Cu(111) (bare) vs. AlN(0001) (top Al atoms: 75% NH2, 25% NH3), initial uptake of HfCl4 with no inhibitor, p_precursor = 10 Pa by transition-state theory on r2SCAN+rVV10 (no better than guessing on published processes) (remark: this method missed its lab check on sticking probabilities; first steps on ideal surfaces, not a film's selectivity; the limits are for a further step that takes 1 s or no time; this approach missed its lab check on selectivity) -> lower limit of the common logarithm of the Cu(111)-to-AlN uptake-rate ratio at 150 °C -3.0, lower limit of the common logarithm of the Cu(111)-to-AlN uptake-rate ratio at 250 °C -5.5, lower limit of the common logarithm of the Cu(111)-to-AlN uptake-rate ratio at 350 °C -7.0, upper limit of log10 of the uptake rate on Cu(111) over that on AlN at 150 °C 0.0, upper limit of log10 of the uptake rate on Cu(111) over that on AlN at 250 °C 0.0, upper limit of log10 of the uptake rate on Cu(111) over that on AlN at 350 °C 0.2